[harmonic transition-state theory on optB88-vdW//rev-vdW-DF2] the reaction Cu(Cp)* + O* → Cu* + cyclo[CH(O)CHCHCHCH]* on Cu(111) (remark: the same calculation in rev-vdW-DF2 missed its lab check on barriers; the saddle is only one stage's, and another may be higher; DFT didn't follow the whole path): base-10 logarithm of the per-site forward rate constant in s⁻¹ at 200 °C and unit coverages = 2.9, base-10 logarithm of the per-site forward rate constant in s⁻¹ at 300 °C and unit coverages = 4.6, base-10 logarithm of the per-site forward rate constant in s⁻¹ at 400 °C and unit coverages = 5.7, log10 of the site-normalized backward rate constant in s⁻¹ at unit coverages, 300 °C = 12.4
[ωB97M-V//ωB97X-D3(BJ)] gas-phase dissociative attachment (e + GaCl2(OCH2CF3) → OCH2CF3 + GaCl2⁻) (remark: not checked against measurements): Eth (thermochemical, 0 K) = 0.63 eV
[ωB97M-V//ωB97X-D3(BJ)] reactant complex of the gas-phase protolysis MoO2Br2 + (CH3)3CNH2 → MoO2((CH3)3CNH)Br + HBr, S = 0 (remark: not checked against measurements): H(298 K) − ΣH(free reactants, 298 K) = -81.7 kJ/mol
[ωB97M-V/SMD//B3LYP-D4 with no outer waters] aqueous [Ir(NH3)3(H2O)3]⁴⁺, octahedral, doublet: HOMO eigenvalue = -12.523 eV, LUMO energy (may be a diffuse state) = -4.190 eV, solvation energy from a continuum solvent model = -3370.9 kJ/mol, total dipole moment (COM origin) = 1.19 D
[DFT (PBEsol)] oxygen at the coincidence-lattice interface between the (111) face of Rh and the (001) face of TiN, one impurity atom per 1.00 nm², near-coincidence match of 16:11 surface cells, in-plane rotation 4.3°, misfit accommodated by straining TiN 2.4% and -0.8% (remark: the same calculation in r2SCAN missed its lab check; an idealized interface, with no sites tried inside the TiN): change in Griffith work of interfacial separation per solute atom (Rice-Wang, negative if embrittling), solute on the TiN fracture surface = -1.89 eV
[HSE06-D3(BJ)//r2SCAN+rVV10 with a ωB97M-V cluster correction] α-cristobalite SiO2(101) slab terminated by 4.9 single Si–OH groups per nm² of surface, etch step (*O)2SiF2 + CH2F2(g) → (*O)SiF3 + *OCH2F (CH2F2 breaking the Si-O back bond; once the site has reacted with 1 HF), in-plane cell area of 1.63 nm² (remark: r2SCAN+rVV10 missed its lab check on barriers): activation energy Ea with respect to the adsorbed reactant state = 2.46 eV, E(TS) − E(separated reactants) = 2.14 eV, ΔE‡_rev = 2.20 eV, effective activation energy Ea,eff (greatest rise from any state to any later state) = 2.46 eV
[ωB97M-V/SMD//B3LYP-D4 with no outer waters] [Sn(C2H8NO)(OH)(H2O)3]²⁺ dissolved in water, roughly square pyramidal, singlet, ligand bound by 1 alcohol OH, protonated at amine N and coordinated alcohol O; ligand, in any protonation state: ethanolamine: q_IAO(Sn) = 1.16 e, intrinsic atomic orbital charge on the ethanolamine ligand = 0.99 e, mean IAO partial charge on the H₂O ligands = 0.12 e, IAO partial charge of the OH ligand = -0.52 e, IAO charge on the most positive H = 0.433 e
[rev-vdW-DF2 on r2SCAN+rVV10 geometries] organosilicate glass (SiCOH) with CH2 as a quarter of its bridges (modelled as Si32C16O48H32), one Cl2 molecule (remark: not checked against measurements; the glass is a bond-switching model; for the intact gas, which may also react with the glass; may be too low, as a cell with no path isn't counted; in some cells one of the path's saddles is unconfirmed, so the barrier may be too low): overall permeation barrier along the optimal minimum-energy path (MEP) through the glass, referenced to the isolated gas species (2-cell median) = 2.28 eV, 2-cell median of the bottleneck energy on the easiest diffusion path through the glass, relative to the most stable site = 2.80 eV